Calculated properties

* orthorhombic ordered Sn₁.₅Si₁.₅Pb in #38, at 2 GPa: HSE06 volume 29.1 Å³ per atom
* hexagonal AgLaO₂ in #194: r²SCAN+D3(BJ)-ATM volume 19.3 Å³ per atom
* triclinic BiBr₃I₃Na₂Tl in #1: r2SCAN mean distance from Br to its 4 nearest neighbours 3.122 Å
* orthorhombic Ag₂Al₃Cu₂Pt in #35: PBEsol density 8.871 g/cm³, mean distance to the nearest neighbour 2.601 Å, lattice constant a 5.737 Å, lattice constant b 7.190 Å, lattice constant c 5.617 Å, mean distance from the Ag site to its 12 nearest neighbours 2.744 Å
* rhombohedral AlGaO₃ in #160: PET-MAD-S 1.6+D3(BJ) (machine-learned potential) mean lattice thermal conductivity at 300 K 6.162 W/(m K), lattice thermal conductivity across the c axis at 300 K 7.206 W/(m K), lattice thermal conductivity along the c axis at 300 K 4.072 W/(m K), mean lattice thermal conductivity at 300 K with a single isotope of each element 6.179 W/(m K)
* rhombohedral ordered In₀.₄Al₀.₆N in #166: DD-PBE0 computed band gap 3.48 eV
* trigonal Cl₆CsMoNa in #149: MACE-MPA-0 (machine-learned potential) (remark: without LO-TO splitting) highest zone-center phonon 305 cm⁻¹
* tetragonal AlRh₂Zn in #123: HSE06 bulk modulus 202 GPa
* monoclinic BiSb₃Se₄Te₂ in #8: HSE06 computed smallest direct gap 0.594 eV
* cubic Cr₂Ta in #227, +2.25% biaxial strain in the (111) plane, other dimensions held: PBEsol density of states within about 0.2 eV of the Fermi level 1.040 states/eV per atom, energy relative to the unstrained cell 23.35 meV/atom, mean in-plane stress, positive in tension 11.79 GPa
* trigonal FRuS in #156: r²SCAN+rVV10 density of states within about 0.2 eV of the Fermi level 0.469 states/eV per atom, mean Fermi velocity 1.468 10⁵ m/s, spin polarisation near the Fermi level -48.04 %, largest spin moment on one atom 0.564 μB
* tetragonal BeLiP in #129, +1.5% uniaxial strain along [001]: PBEsol lattice constant a 3.575 Å, lattice constant c 6.041 Å, density 2.019 g/cm³, mean distance to the nearest neighbour 2.345 Å, shortest distance from P to its first shell of neighbours 2.219 Å, longest distance from P to its first shell of neighbours 2.219 Å; vs lab value: unstrained BeLiP (anti-PbFCl type, P4/nmm): a = 3.617, c = 6.032 Å, density = 1.98 g/cm³